First-principles data

Crystal	Space group	System	Method	Remark	Activation energy for interstitial diffusion at equilibrium under Ti-rich conditions, referenced to the most stable site [eV]	Activation energy for interstitial diffusion at equilibrium under Si-rich conditions, referenced to the most stable site [eV]
titanium monosilicide (TiSi)	No. 62	Ge in solid solution, rich limits from the elemental reference phases or the onset of spontaneous vacancy formation, neglecting secondary compound phases	r²SCAN	not checked against measurements	7.45	5.84